Calculated properties

With PBEsol, we obtain for a (110) slab of CuSe (approximately 8 Å thick, with O on the outermost Se sites) a calculated E<sub>gap</sub> of 0.00 eV.